First-principles data

Q: What does WC give for TiIrZnGa (F-43m) (remark: doubtful: it includes the strain energy of another functional's geometry)?
A: The heat of formation is -0.52 eV/atom.

Q: What does r2SCAN give for Ba2Cu2O3 (#12)?
A: The heat of formation is -1.84 eV/atom.